diamond cubic Si [Fd-3m], Ga on Si's site next to interstitial Fe, charge 0, spin 3/2, about C3v symmetry, nucleus: Si with 4 Si at 2.35 to 2.39 Å and 1 Fe at 2.79 Å, 2.79 Å from the atom with the most spin, mean of 3 alike
functional: DD-PBE0 on HSE06 geometries
remark: the isotropic part lacks core polarization
isotropic ²⁹Si hyperfine coupling a: -5.78 MHz
axial ²⁹Si hyperfine coupling b (A∥ = a + 2b): 0.82 MHz